DFT results

| Compound | Symmetry | Theory | Theoretical density [g/cc] | E_compound − E_competing phases [meV/atom] | Atomisation energy per atom [eV atom⁻¹] |
|---|---|---|---|---|---|
| Bi2AlCs3 | Pbca, #61 | r2SCAN+rVV10 | 5.03 | 32 | 2.34 |